DFT results

Q: What does GGA-PBEsol give for Y3Pt2AuZn3 (space group P-62m, no. 189)?
A: The single-crystal elastic constant C33 is 133.4 GPa, the single-crystal elastic constant C44 is 47.21 GPa, the VRH Poisson's ratio is 0.348, the longitudinal sound velocity v_l (polycrystalline) is 3.973 km s⁻¹, the aggregate shear-wave velocity V_S is 1.919 km s⁻¹ and the Θ_D (elastic) is 239.6 K.

Q: What does LDA give for K2CuIrH6 (space group P-3m1)?
A: The single-crystal elastic constant C33 is 187.3 GPa, the single-crystal elastic constant C44 is 3.46 GPa and the VRH Poisson's ratio is 0.298.

Q: What does r²SCAN give for Sc6CuSe2 (space group P-62m, no. 189)?
A: The single-crystal elastic constant C33 is 124.0 GPa, the single-crystal elastic constant C44 is 64.22 GPa, the VRH Poisson's ratio is 0.248, the longitudinal sound velocity v_l (polycrystalline) is 5.637 km s⁻¹, the aggregate shear-wave velocity V_S is 3.262 km s⁻¹ and the Θ_D (elastic) is 398.2 K.

Q: What does GGA-PBEsol give for HfCuGeSi (space group P4/nmm)?
A: The single-crystal elastic constant C33 is 204.0 GPa, the single-crystal elastic constant C44 is 107.3 GPa, the VRH Poisson's ratio is 0.244, the longitudinal sound velocity v_l (polycrystalline) is 5.267 km s⁻¹, the aggregate shear-wave velocity V_S is 3.066 km s⁻¹ and the Θ_D (elastic) is 406.8 K.

Q: What does GGA-PBEsol give for Co2AgAl3 (space group P4/mmm, no. 123)?
A: The single-crystal elastic constant C33 is 162.5 GPa, the single-crystal elastic constant C44 is 86.67 GPa, the VRH Poisson's ratio is 0.302, the longitudinal sound velocity v_l (polycrystalline) is 6.055 km s⁻¹, the aggregate shear-wave velocity V_S is 3.227 km s⁻¹ and the Θ_D (elastic) is 458.7 K.

Q: What does HSE06 give for Zr2TaGe2 (space group P4/mbm, no. 127)?
A: The single-crystal elastic constant C33 is 238.2 GPa, the single-crystal elastic constant C44 is 123.5 GPa, the VRH Poisson's ratio is 0.231, the longitudinal sound velocity v_l (polycrystalline) is 5.718 km s⁻¹, the aggregate shear-wave velocity V_S is 3.382 km s⁻¹ and the Θ_D (elastic) is 423.8 K.

Task: estimate the HSE06 result for Sr3NiAl3Ge2 (space group P-62m).
Answer: single-crystal elastic constant C33 114.5 GPa, single-crystal elastic constant C44 55.16 GPa and VRH Poisson's ratio 0.227

Task: estimate the GGA-PBEsol result for MgNi2P2 (space group I4/mmm, no. 139).
Answer: single-crystal elastic constant C33 264.6 GPa, single-crystal elastic constant C44 40.74 GPa, VRH Poisson's ratio 0.363, longitudinal sound velocity v_l (polycrystalline) 6.299 km s⁻¹, aggregate shear-wave velocity V_S 2.920 km s⁻¹ and Θ_D (elastic) 416.2 K

Q: What does GGA-PBEsol give for MgAl2SnAs4 (space group I-42m, no. 121)?
A: The single-crystal elastic constant C33 is 87.36 GPa, the single-crystal elastic constant C44 is 37.84 GPa, the maximum zone-centre vibrational frequency of the computational cell is 347.5 cm-1, the VRH Poisson's ratio is 0.297, the longitudinal sound velocity v_l (polycrystalline) is 4.921 km s⁻¹ and the aggregate shear-wave velocity V_S is 2.643 km s⁻¹.

Q: What does GGA-PBEsol give for In4Ga3N7 (space group I-4m2, no. 119)?
A: The single-crystal elastic constant C33 is 212.5 GPa, the single-crystal elastic constant C44 is 96.35 GPa, the VRH Poisson's ratio is 0.306 and the Vickers hardness (empirical model) is 10.44 GPa.

Task: estimate the GGA-PBEsol result for Ag3Cu2Al3 (space group R3m, no. 160).
Answer: single-crystal elastic constant C33 163.9 GPa, single-crystal elastic constant C44 39.96 GPa, VRH Poisson's ratio 0.337, longitudinal sound velocity v_l (polycrystalline) 4.788 km s⁻¹, aggregate shear-wave velocity V_S 2.373 km s⁻¹ and Θ_D (elastic) 320.7 K

Task: estimate the rev-vdW-DF2 result for AsS2 (space group P-3m1, no. 164).
Answer: single-crystal elastic constant C33 41.86 GPa, single-crystal elastic constant C44 9.05 GPa and VRH Poisson's ratio 0.317

Q: What does GGA-PBEsol give for Ag2ZnBr4 (space group P-42m, no. 111)?
A: The single-crystal elastic constant C33 is 21.76 GPa, the single-crystal elastic constant C44 is 9.62 GPa, the maximum zone-centre vibrational frequency of the computational cell is 212.9 cm-1, the VRH Poisson's ratio is 0.362, the longitudinal sound velocity v_l (polycrystalline) is 2.172 km s⁻¹ and the aggregate shear-wave velocity V_S is 1.011 km s⁻¹.

Q: What does GGA-PBEsol give for Rh4Pt5Zn (space group P4/mmm, no. 123)?
A: The single-crystal elastic constant C33 is 363.2 GPa, the single-crystal elastic constant C44 is 127.7 GPa, the VRH Poisson's ratio is 0.322, the longitudinal sound velocity v_l (polycrystalline) is 4.952 km s⁻¹, the aggregate shear-wave velocity V_S is 2.537 km s⁻¹ and the Θ_D (elastic) is 349.2 K.

Task: estimate the GGA-PBEsol result for Mg2Cd2S3Se (space group P4/mmm, no. 123).
Answer: single-crystal elastic constant C33 144.1 GPa, single-crystal elastic constant C44 38.58 GPa, VRH Poisson's ratio 0.272, longitudinal sound velocity v_l (polycrystalline) 5.314 km s⁻¹, aggregate shear-wave velocity V_S 2.974 km s⁻¹ and Θ_D (elastic) 366.8 K

Task: estimate the GGA-PBEsol result for SrHfPt (space group P4/nmm).
Answer: single-crystal elastic constant C33 68.88 GPa, single-crystal elastic constant C44 20.70 GPa, VRH Poisson's ratio 0.311, longitudinal sound velocity v_l (polycrystalline) 3.147 km s⁻¹, aggregate shear-wave velocity V_S 1.647 km s⁻¹ and Θ_D (elastic) 184.3 K